First-principles data

When C6 Ge1 Hf1 Si4 [P3m1] (SL with (m, n) = (1, 1)) is calculated with GGA-PBE, the hole conductivity effective mass (directional harmonic mean) is 0.635 m_0.

We ran r²SCAN on Hg2 Pb1 S2 Te2 Zn1 [P3m1] (SL with (m, n) = (1, 1)) (remark: doubtful: the gap is so narrow that the bands may be inverted) and found that its hole conductivity effective mass (directional harmonic mean) is 0.394 m_0.

We ran GGA-PBE on Al1 As2 Ga3 P2 [Cm] and found that its hole conductivity effective mass (directional harmonic mean) is 0.190 m_0.

We ran PBEsol+D3 on As1 Ga3 P2 [Cm] and found that its hole conductivity effective mass (directional harmonic mean) is 0.193 m_0.

We ran GLLB-SC on Hf1 S4 Se4 Sn2 Zr1 [P3m1] (SL with (m, n) = (1, 1)) and found that its hole conductivity effective mass (directional harmonic mean) is 0.658 m_0.

When Cd3 S2 Se1 Te1 Zn1 [Pm] (SL with (m, n) = (2, 2)) is calculated with GGA-PBE (remark: doubtful: the gap is so narrow that the bands may be inverted), the hole conductivity effective mass (directional harmonic mean) is 0.191 m_0.

When wurtzite ZnTe is calculated with GGA-PBE, the hole conductivity effective mass (directional harmonic mean) is 0.210 m_0. Experimentally, ZnTe (F-43m) has a hole mass of 0.65 m_e (298 K).

When ordered SnTe₀.₅S₁.₅ [C2] is calculated with LDA (remark: doubtful), the hole conductivity effective mass (directional harmonic mean) is 1.001 m_0.

When BaTiO3 [Amm2] is calculated with GLLB-SC (remark: doubtful), the hole conductivity effective mass (directional harmonic mean) is 1.560 m_0.

We ran r²SCAN on ordered ZnS₀.₇₅Se₀.₂₅ [Cm] and found that its hole conductivity effective mass (directional harmonic mean) is 0.396 m_0.

When ordered Al₀.₅In₀.₅N [Cm] is calculated with GGA-PBE, the hole conductivity effective mass (directional harmonic mean) is 0.370 m_0.

When Zr2SiGeO8 [I-4] is calculated with r²SCAN (remark: doubtful), the hole conductivity effective mass (directional harmonic mean) is 1.532 m_0.